Calculated properties

Crystal	Symmetry	Functional	Remark	Mixing energy relative to WMo<sub>2</sub>Al and WMo<sub>2</sub>Ga in the P42/mmc structure [meV/atom]
orthorhombic W<sub>2</sub>Mo<sub>4</sub>AlGa	Pmmm	AM05	doubtful: it includes the strain energy of another functional's geometry	-0.447